Calculated properties

[r2SCAN on HSE06 geometries] hexagonal La2O3 (space group P-3m1), Hf on La's site next to a vacancy of La, charge -1, spin 1/2, about C1 symmetry, nucleus: La with 7 O at 2.36 to 2.86 Å, 2.86 Å from the atom with the most spin (remark: this charge is never the stable one; not fully relaxed; the isotropic part lacks core polarization): isotropic part of the ¹³⁹La hyperfine tensor = -24.1 MHz, lanthanum-139 axial hyperfine parameter b (with A∥ = a + 2b) = -1.57 MHz
[DFT (PBEsol)] Co (cobalt metal) (space group P63/mmc, no. 194), stretched along [0001] with all other stress components relaxed to a constant 8 GPa hydrostatic pressure, stress and strain in excess of their hydrostatic values (remark: past the first instability in PBEsol): ΔH at tensile strain ε = 12.5% = 170.3 meV/atom, ΔH at tensile strain ε = 15% = 231.4 meV/atom, ΔH at tensile strain ε = 17.5% = 296.9 meV/atom, ΔH at tensile strain ε = 20% = 365.3 meV/atom, ΔH at tensile strain ε = 22.5% = 435.3 meV/atom, ΔH at tensile strain ε = 25% = 506.2 meV/atom